With r2SCAN+rVV10, we obtain for the band of the umbrella of CH3 bonded to Si (3 modes per cell) at the reacting site after the step SiHMe3 → SiMe3* + H* on Ir(111) with no preadsorbed species (1.0 nm² cell) (remark: not checked against measurements; the product may have lower forms) an integrated IR absorption intensity per cell, polarised along the surface normal of 4.0 km/mol.
With r2SCAN, we obtain for a Zn atom (bonded to 3 O; 3.49 Å from the defect) at an O vacancy holding one H (charge +1; as H on metal; the missing O was bonded to 4 Zn; nearest metals Zn at 1.8 Å, Zn at 1.9 Å, Zn at 2.6 Å, Zn at 2.7 Å and Zn at 3.1 Å) in amorphous oxide of Ga and Zn in the atomic ratio 1:5 (remark: such values missed their lab check; a learned potential made the glass) a zinc-67 quadrupolar coupling C_Q of 52.6 MHz and a η$_{Q}$ of 0.20.
With RPBE//rev-vdW-DF2, we obtain for the dissociation of adsorbed SiH$_{3}$Cl into adsorbed SiH$_{2}$Cl and adsorbed H on the Si-terminated (111) surface of CoSi$_{2}$ precovered with 3.4 ethylcyclopentadienyl (EtCp) per nm² (1.49 nm² cell) (remark: the layer has a lower arrangement that the search missed; the clean surface's cell may differ in width; DFT didn't follow the whole path; the clean surface's value is doubtful; it binds differently on the clean surface) a transition-state energy relative to that on the clean surface, both referenced to the gas phase of 1.62 eV.
Calculations on Sc$_{As}$ in monoclinic As$_{2}$Se$_{3}$ (space group #14) (on the 4e site with 3 Se neighbours at a mean 2.42 Å) with r2SCAN+rVV10 with HSE06 band edges (remark: less sure for a partly filled d or f shell) yield a (−1/0) thermodynamic transition level above the valence band edge of 1.71 eV and a (−1/0) thermodynamic transition level below the conduction band edge of 0.28 eV.
Calculations on Ru (space group Fm-3m) (under a constant hydrostatic tension of 2 GPa, in tension along [111], other stresses relaxed, stress and strain counted from the hydrostatic state) with r2SCAN yield a deformation enthalpy at 1% elongation of 2.4 meV atom⁻¹ and a deformation enthalpy at 2.5% elongation of 14.8 meV atom⁻¹.
With r2SCAN+rVV10, we obtain for the etch step *Sn + *OH + HBr(g) → *Sn-Br + H2O(g) (HBr turning OH into H2O; once the site has reacted with 1 HBr) on bare (110) surface of rutile SnO$_{2}$ (1.29 nm² cell) (remark: sensitive to the slab's thickness) a length of the new tin–bromine bond in the reaction product of 2.53 angstrom.
With HSE06+D3(BJ)//r2SCAN+rVV10, we obtain for a single Pd adatom on bare InAs(110) (remark: the same calculation in r2SCAN+rVV10 missed its lab check on metal adatoms; the adatom is metastable, as it's lower once it enters or rearranges the surface; it lies within the top layers, so is no ordinary adatom) an adatom adsorption energy E$_{ads}$ (gas-phase atom as zero, negative if bound) of -3.202 eV.
With r2SCAN ΔSCF on r2SCAN+rVV10 geometries, we obtain for a Hf atom (bonded to 4 O, and to F of the surface) of intact adsorbed Hf(OMe)4 on β-Si$_{3}$N$_{4}$ (0001) surface holding 6.0 F atoms and 6.0 NH species per nm² (coverage 0.67 per nm²) (remark: its lab check passed, but had no case like this; its calibration, in a metal, may not carry over; at best metastable, as a reacted form is lower; less sure for a transition metal in a compound) a Hf 4f7/2 BE (vs. E$_{vac}$ of the adsorbate-free surface, one-point calibration to experiment) of 21.39 eV.
With B3LYP-D4/C-PCM, we obtain for the third transition state in the aqueous cleavage of the Si-H bond of SiH3-H by water (helped by NH3) (3 further explicit waters, etchant at 1 mol/L, associative path; at this point: H transfer) a d(Si–H) for the bond to the leaving group of 3.377 angstrom and an imag. freq. (abs. value) of 684 cm^-1.
Calculations on yttrium-substituted HfO$_{2}$ in the polar oIII phase (Pca2_1, 12.5 cat.% dopant aggregated on neighboring cation sites, compensated by V_O on 3.12% of the O sublattice) (stress-free, Hf28Y4O62 cell, uniform polarization reversal with oxygen crossing the cation planes, through Pbcm) with PBEsol (remark: the same calculation in r2SCAN+rVV10 missed its lab check; real films switch at far lower fields) yield an intrinsic coercive field for forward switching, from the steepest slope of the energy path of 22.8 MV/cm and an E$_{c}$,int from the path's maximum slope, backward direction of 34.0 MV/cm.
With a mean-field microkinetic model on optB88-vdW//rev-vdW-DF2 (worse than guessing on published processes), we obtain for thermal ALD of CuAl2 on Al-terminated θ-CuAl2(001) from Cu(hfac)2, then Al(CH3)2Cl, then H2 (doses: 10 Pa for 2 s then 100 Pa for 10 s then 100 Pa for 10 s, with 5 s purges, hfac: hexafluoroacetylacetonate) (remark: this model missed its lab check; the precursor already loosens a ligand as it lands; the model has no sink for the precursor's carbon, so any that stays limits growth; saturation is unsure, as dense layers rebuild the surface; no growth of CuAl2, with solid C favoured; that may be false, as this functional puts deposition too far uphill; not yet steady) a net Al GPC at 200 °C of -0.016 atoms/nm², a net Cu GPC at 200 °C of 0.021 atoms/nm², a net Al GPC at 300 °C of 0.030 atoms/nm² and a net Cu GPC at 300 °C of 0.010 atoms/nm².
With transition-state theory with Eckart tunneling on ωB97M-V//ωB97X-D3(BJ), we obtain for the gas-phase protolysis Mo((CH3)3CN)2Cl2 + N2H4 → Mo((CH3)3CN)2(NH2NH)Cl + HCl (remark: this method missed its lab check on rates) a base-10 logarithm of the high-pressure-limit probability of reaction per collision at 100 °C of -8.3, a base-10 logarithm of the high-pressure-limit probability of reaction per collision at 200 °C of -7.7, a base-10 logarithm of the high-pressure-limit probability of reaction per collision at 300 °C of -7.3 and a base-10 logarithm of the high-pressure-limit probability of reaction per collision at 400 °C of -7.0.
Calculations on Ir on Ga's site in zinc-blende GaAs (space group F-43m) (charge 0, spin 1, about Cs symmetry, nucleus: Ir with 4 As at 2.38 to 2.41 Å, part of the defect and with the most spin) with r2SCAN on HSE06 geometries (remark: transition-metal guests' couplings missed their lab check; the ground state is unsure; the orbital term is left out, and may be large; the isotropic part lacks core polarization; in a test radical the isotropic part was over 25% off the all-electron value) yield an anisotropic ¹⁹³Ir hyperfine constant b (A∥ = a + 2b) of -9.80 MHz.
Calculations on an m-Hf$_{0.5}$Zr$_{0.5}$O$_{2}$ (110) slab in vacuum (P21/c, 8 cation layers) (Hf and Zr in alternate planes, with 1 × (O added as a peroxide) on each face per 38 Å² cell) with r2SCAN+rVV10 (remark: not checked against measurements) yield a tensile surface stress along the 5.27 Å in-plane lattice vector (compression negative) of -1.40 N/m, a surface stress f$_{⊥}$ (perpendicular to the 5.27 Å cell edge, positive for tension) of 2.87 N/m and an absolute in-plane shear surface stress parallel to the 5.27 Å cell edge of 1.88 N/m.
Calculations on a Ge vacancy near the interface of SiO2 on relaxed Si0.25Ge0.75(001) (6.1 Å into the Si0.25Ge0.75 from interface 2, at a site bonded to 3 Ge + 1 Si, Fermi level at the VBM of Si0.25Ge0.75, against Ge) with r2SCAN (remark: one site in one model; not checked against measurements) yield an E^f (q = 0) of 3.39 eV, an E^f (q = -1) of 3.40 eV, an E^f (q = -3) of 4.39 eV and an E^f (q = -4) of 5.27 eV.
With DD-r2SCAN, we obtain for the Cu$_{i}$–B$_{Si}$ pair in alpha-quartz SiO$_{2}$ (net spin 1 μB at charge +1 and 0 μB at charge 0) (remark: such values missed their lab check) a ΔE$_{rel}$ at q = +1, initial geometry q = 0 of 1.33 eV and a ΔE$_{rel}$ at q = 0, initial geometry q = +1 of 1.36 eV.
Calculations on an O atom (neighbours Zn at 1.85 Å (which has 3 O), In at 2.07 Å (4 O), Zn at 2.16 Å (4 O), Zn at 2.18 Å (5 O); 3.18 Å from the defect) at an O vacancy holding one H (charge 0; as H on metal; the missing O was bonded to 2 Ga and 2 Zn; nearest metals Ga at 1.8 Å, Ga at 2.1 Å, Zn at 2.5 Å, Zn at 2.9 Å and Zn at 2.9 Å) in amorphous In-Ga-Zn-O (In:Ga:Zn = 1:3:6) with HSE06 on r2SCAN geometries (remark: not checked against measurements; a learned potential made the glass; this form is never the stable one in HSE06) yield an A$_{iso}$(¹⁷O) of -46.1 MHz, a ¹⁷O hyperfine principal value (smallest in magnitude) of -30.7 MHz, a ¹⁷O hyperfine coupling A$_{yy}$ (intermediate-magnitude principal value) of -31.1 MHz and a largest-magnitude ¹⁷O A-tensor principal component of -76.5 MHz.
Calculations on perovskite CaTiO3 with 4 Na for Ca and 4 Ta for Ti in 8 formula units (one quasi-random cell, stress-free, space group P1, pseudocubic axes a ≤ b ≤ c, single domain at 0 K and fixed strain) with r2SCAN+rVV10 with PBEsol's Born charges and ε∞ (remark: this method missed its lab check; the perovskite cell's tilts and polarity may come from its cation order; the cell is polar, so this may be a frozen ferroelectric's response; r2SCAN+rVV10 overestimates undoped CaTiO3's permittivity) yield an ε$_{r}$ along a between E = −1 and +1 MV/cm of 108, a P$_{ind}$ at 1 MV/cm along the less polarizable of +a and −a of 9.38 μC/cm² and an energy stored per unit volume at 1 MV/cm along a, in the less easily polarised sense of 4.31 J/cm³.
With transition-state theory on r2SCAN+rVV10, we obtain for the reaction As (adatom) + P (top layer) → As (top layer) + P (adatom) (an adatom's exchange into the top layer) on clean (110) face of InP (1.47 nm² cell) (remark: not checked against measurements) a common logarithm of the reaction rate constant over the barrier (s⁻¹) at T = 400 °C of 7.6, a common logarithm of the reaction rate constant over the barrier (s⁻¹) at T = 550 °C of 8.6 and a common logarithm of the reaction rate constant over the barrier (s⁻¹) at T = 700 °C of 9.2.
Calculations on gaseous GeCl2(OtBu) (name: (tert-butoxo)dichlorogermanium) with G0W0@ωB97X-D3(BJ)//ωB97X-D3(BJ) (remark: not checked against measurements) yield a binding energy of occupied level 25 counted down from the HOMO, degenerate levels counted once of 25.2 eV, a binding energy of occupied level 26 counted down from the HOMO, degenerate levels counted once of 25.5 eV and a binding energy of occupied level 27 counted down from the HOMO, degenerate levels counted once of 31.0 eV.
Calculations on a C atom (bonded to N and 3 C; one of 2 alike) of intact adsorbed SiH2(NHtBu)2 on bare monoclinic HfO2(-111) (coverage 0.76 per nm²) with HSE06 ΔSCF on r2SCAN+rVV10 geometries (remark: not checked against measurements; at best metastable, as a reacted form is lower) yield a core-level C 1s binding-energy shift (relative to C bonded to N and 3 C in gaseous SiH2(NHtBu)2) of -0.18 eV.
Calculations on a Ga atom (bonded to 5 O and 1 H; to 5 O without the defect; 1.80 Å from the defect) at an O vacancy with one H 4.2 Å away (charge -1; as H on metal; the missing O was bonded to 2 In and 2 Ga; the metals nearest to the vacant site are In at 1.6 Å, Zn at 1.8 Å, Ga at 1.9 Å, Ga at 3.1 Å and Ga at 3.6 Å) in amorphous In-Ga-Zn-O (In:Ga:Zn = 2:3:1) with r2SCAN (remark: not checked against measurements; a learned potential made the glass; it may ionize in a larger cell; metals trap two of the electrons, and in HSE06 such forms are almost never as stable as charge +1; without the cell's charged background, about 0.2 eV higher per unit of positive charge; with the core hole its sign may differ) yield an initial-state Ga 1s binding energy relative to the average for gallium in the defect-free film of -0.24 eV and a Ga 1s binding energy shift in the initial-state approximation, relative to the same atom without the defect of -0.14 eV.
Calculations on RhCl(PF3)2* dissociation to Rh(PF3)2* + Cl* on B/Rh(211) with 11.2 B atoms/nm² (simulation cell of 1.78 nm² in the surface plane) with r2SCAN+rVV10//rev-vdW-DF2 (remark: the same calculation in rev-vdW-DF2 missed its lab check on clean surfaces' barriers; the surface itself rearranges; only an estimate, as no saddle converged; the slab's lower magnetic state isn't used; the clean surface's value is doubtful) yield a transition-state energy relative to that on the clean surface, both referenced to the gas phase of 0.38 eV.
Calculations on an antipolar Pbca Hf$_{0.5}$Zr$_{0.5}$O$_{2}$ (001) slab in vacuum (6 cation layers) (indexed on a 10.0 × 5.2 × 5.1 Å cell, Hf and Zr in alternate planes, bare, doped with 2 Y for Hf and 1 O vacancy per 53 Å² cell, dopants in the middle layers) with r2SCAN+rVV10 (remark: not checked against measurements) yield an average bond-vector change from doping in the 1-from-surface cation layer, both-face mean of 0.22 angstrom, an average bond-vector change from doping in the 2-from-surface cation layer, both-face mean of 0.20 angstrom and an average bond-vector change from doping in the 3-from-surface cation layer, both-face mean of 0.28 angstrom.
With HSE06 (partly with r2SCAN force constants) + T-matrix, we obtain for W on B's site in BN (space group F-43m) (charge +1, 2 unpaired electrons) (remark: not checked against measurements; the defect's scattering is probably a little low; a charged defect's resonance can depend on the cell's size; leaves out scattering by the defect's spin or reorientation; from a small supercell, whose images affect the defect strongly) a lowest frequency of resonant phonon scattering, identified from phase shifts, sharp or broad of 3.5 THz.
With LAK on r2SCAN geometries, we obtain for an O atom (neighbours Zn at 1.88 Å (which has 2 O), Zn at 1.89 Å (4 O), Zn at 1.93 Å (4 O); 3.45 Å from the defect) at an O vacancy holding one H (charge 0; as H on metal; the missing O was bonded to 1 Ga and 3 Zn; nearest metals Ga at 2.0 Å, Zn at 2.0 Å, Zn at 2.5 Å, Zn at 2.5 Å and Zn at 2.8 Å) in amorphous Ga-Zn oxide (Ga:Zn = 1:2) (remark: not checked against measurements; a learned potential made the glass; this form is never the stable one in HSE06) an A$_{iso}$(¹⁷O) of -111 MHz, a ¹⁷O hyperfine principal value (smallest in magnitude) of -91.0 MHz, a ¹⁷O hyperfine coupling A$_{yy}$ (intermediate-magnitude principal value) of -91.0 MHz and a largest-magnitude ¹⁷O A-tensor principal component of -150 MHz.
Calculations on the reaction O-H* + Hf(NEtMe)4 → O-Hf(NEtMe)3* + HNEtMe (first ligand exchange) on monoclinic ZrO$_{2}$($\bar{1}$11), hydroxylated with 2.3 nm⁻² terminal OH, 2.3 nm⁻² bridging OH and 2.3 nm⁻² H$_{2}$O (1.33 nm² cell) with HSE06-D3(BJ)//r2SCAN+rVV10 (remark: r2SCAN+rVV10 missed its lab check on barriers; a higher saddle may lie on the way; the path ends above the lowest product, and the step's own rise may be far lower; the saddle covers only a later part of the step) yield an energetic span δE, max(E$_{j}$ − E$_{i}$) with state j after state i, desorption included of 0.45 eV.
Calculations on an O atom (neighbours Ga at 1.88 Å (which has 5 O), Ga at 1.91 Å (5 O), Ga at 1.95 Å (5 O)) in amorphous In-Ga oxide (In:Ga = 1:5) (defect-free, quenched sample 8, 1 eV broadening, energy scale calibrated to ZnO's measured peak) with LAK with a full core hole on r2SCAN geometries (remark: such values missed their lab check; a learned potential made the glass) yield an O K-edge absorption onset at a cross section of 0.25 Mb of 532.35 eV, a center of gravity of the O K-edge absorption from 528 to 548 eV of 539.19 eV, a 1st peak energy in O K-XANES (of 3 peaks) of 534.5 eV, an energy of the 2nd of 3 maxima in the oxygen K-edge X-ray absorption spectrum of 539.0 eV and a photon energy at the 3rd of 3 O K-edge absorption maxima of 542.9 eV.
With RPBE on r2SCAN+rVV10 geometries, we obtain for one calcium atom on free-standing monolayer 1H-MoTe$_{2}$ with one molybdenum vacancy (remark: not checked against measurements; leaving the opening costs more) an E$_{b}$ for penetration through the sheet, from the most stable site of 2.44 eV.
Calculations on an O atom (neighbours Ga at 1.79 Å (which has 4 O), In at 2.06 Å (4 O), Zn at 2.08 Å (5 O); 3.28 Å from the defect) at an O vacancy holding one H (charge -1; as H on metal; the missing O was bonded to 3 In and 1 Ga; nearest metals Ga at 1.6 Å, In at 1.8 Å, In at 2.3 Å, In at 2.7 Å and In at 3.4 Å) in amorphous In-Ga-Zn-O (In:Ga:Zn = 3:1:1) with LAK ΔSCF on r2SCAN geometries (remark: not checked against measurements; a learned potential made the glass; metals trap two of the electrons, and in HSE06 such forms are almost never as stable as charge +1; without the cell's charged background, about 0.2 eV higher per unit of positive charge) yield an O 1s core-level binding energy shift relative to the O average in the defect-free film of -0.09 eV.
With RPBE//r2SCAN+rVV10, we obtain for the etch reaction ZrF4(s) + 4 HNMe2(g) → Zr(NMe2)4(g) + 4 HF(g) of crystalline ZrF$_{4}$ (space group C2/c) (remark: only r2SCAN+rVV10 has a lab check's verdict) an overall reaction energy per atom removed of 5.71 eV.
With HSE06-D3(BJ)//r2SCAN+rVV10, we obtain for the etch step (*Ge)2(*GeBr)GeBr + Br(g) → Ge-Br-Ge, with the radical bridging the two atoms whose bond has parted (Br• breaking the Ge-Ge dimer bond) on Ge(100)(2×1)-Br, one Br atop each dimer atom (1.28 nm² cell) (remark: this method missed its lab check on barriers; a barrierless path may exist; semilocal DFT tends to lower or remove radicals' barriers; the saddle may be that of another motion; without the halogen atom's spin-orbit coupling) a saddle-point energy relative to the separated reactants of -0.15 eV.